[PBEsol] HfZr3O8 (P1): directionally averaged hole effective mass (harmonic mean) = 1.892 m0, ΔE_mix vs. Pca21 HfO2 and Pca21 ZrO2 = 0.351 meV/atom
[PBE] cubic CsKSnCl6 (F-43m) (remark: doubtful): directionally averaged hole effective mass (harmonic mean) = 1.876 m0
[rSCAN] monoclinic MgCd2In2SiO8 (Cm) (remark: doubtful): directionally averaged hole effective mass (harmonic mean) = 7.412 m0
[PBEsol] trigonal Cs5RbCl6 (P-3m1) (remark: doubtful): directionally averaged hole effective mass (harmonic mean) = 6.997 m0
[WC] orthorhombic InGaS2 (Pmn21): directionally averaged hole effective mass (harmonic mean) = 0.484 m0
[LDA] InGa2Al2As5 (R3m) (remark: doubtful: the gap is so narrow that the bands may be inverted): directionally averaged hole effective mass (harmonic mean) = 0.095 m0
[r2SCAN+rVV10] InTe (P63/mmc), sheet, 1 layer: directionally averaged hole effective mass (harmonic mean) = 3.555 m0
[r2SCAN] triclinic AlIn3Ga2As6 (P1): directionally averaged hole effective mass (harmonic mean) = 0.111 m0, ΔE_mix vs. Imm2 In2GaAs3 and Imm2 Al2GaAs3 = 4.104 meV/atom